Simulation summary

Formula & Symmetry & Functional & Remark & Result \\
\hline
Ag2LaBa & Pmn21, No. 31 & r²SCAN & metallic, and in good metals electrons carry most of the heat & B/G 2.87; longitudinal acoustic velocity 2.85 km s⁻¹; speed of sound (transverse waves) 1.39 km s⁻¹; vm 1.56 km s⁻¹; θD 147 K; minimum phonon thermal conductivity 0.31 W/mK \\
RhMgSm4 & F-43m, No. 216 & r²SCAN & - & R(450 nm) 55 %; R(550 nm) 60 %; R(633 nm) 55 %; R(650 nm) 55 % \\
ThB12 & Fm-3m & r²SCAN & - & ħω_p (intraband, unscreened) 5.83 eV; position of the lowest plasmon resonance 1.63 eV; spectral width of the transmission window above the plasmon 0.00 eV; fraction of incident sunlight absorbed by an opaque specimen 48 %; luminous transmittance of a 10 nm thick film 31 %; absorptive part ε2 of the interband dielectric function averaged from 800 to 2500 nm 6.6 \\
AlMn4Ta3 & P4/mmm, No. 123 & r²SCAN & - & R(450 nm) 53 %; R(550 nm) 55 %; R(633 nm) 56 %; R(650 nm) 56 % \\
Sr3(SeO3)2I2 & C2 & r2SCAN + SOC & - & SOC-induced valence-band spin splitting 0.00 meV; spin-splitting coefficient αVB 0.06 eV Å; conduction-band spin splitting 14 meV \\
Na2Zn2O3 & P21/c & r²SCAN & - & E_f -1.58 eV atom⁻¹ \\
VSn2F6 & C2/c, No. 15 & r2SCAN+U & elastically unstable & elastic stiffness constant C44 8.1 GPa; elastic stiffness constant C55 11.1 GPa; elastic stiffness constant C66 16.0 GPa; elastic stiffness constant C15 -5.7 GPa; elastic stiffness constant C25 -2.5 GPa; elastic stiffness constant C35 9.9 GPa \\
Pt2Pd3Mn2 & C2/m, No. 12 & r²SCAN & - & dNN(Mn–Pd) 2.72 Å; shortest Pt–Pt distance 2.72 Å; dNN(Pd–Pt) 2.75 Å \\
BiPt2BaAs & P21/m, No. 11 & r²SCAN & - & DOS at EF 0.67 per eV per atom \\
NiCm6Si2S14 & P3, No. 143 & r²SCAN & - & hole effective mass in the ab plane 5.5 m_e; hole effective mass along the c axis 34 m_e \\
AgZnGaS3 & Cm & r²SCAN & - & Ga 4p electron count per atom (filled states) 1.7; S 3p electron count per atom (filled states) 4.9; occupied S 3p band centre relative to the VBM -3.44 eV \\
FeLa2B10 & Pbam, No. 55 & r²SCAN & - & Vzz at the La nucleus 5.46 ×10²¹ V/m²; η of the EFG at La 0.49; modulus of the lanthanum nuclear quadrupole coupling e²Qq/h 27.2 MHz; max. NQR freq. (La) 5.68 MHz; Vzz at the Fe nucleus -6.99 ×10²¹ V/m²; η of the EFG at Fe 0.28 \\
AgPd4V & Pmmm, No. 47 & r²SCAN & - & ρλ along the worst axis 19.5 ×10⁻¹⁶ Ω m² \\
huntite-type yttrium chromium borate & - & r2SCAN+U & - & Y 4d electron count per atom (filled states) 1.0; occupied Y 4d band centre relative to the VBM -4.07 eV; Cr 3d electron count per atom (filled states) 4.0; occupied Cr 3d band centre relative to the VBM -2.25 eV; B 2p electron count per atom (filled states) 1.0; occupied B 2p band centre relative to the VBM -5.60 eV \\
Zn2Ag4Ba3 & C2/m, No. 12 & r²SCAN & - & average volume of barium atoms by Bader partitioning 29.5 Å3; average volume of silver atoms by Bader partitioning 31.0 Å3; average volume of zinc atoms by Bader partitioning 25.5 Å3 \\
Ni5Pt6Sb & Immm & r²SCAN & - & average volume of nickel atoms by Bader partitioning 10.1 Å3; average volume of platinum atoms by Bader partitioning 16.9 Å3; average volume of antimony atoms by Bader partitioning 14.8 Å3 \\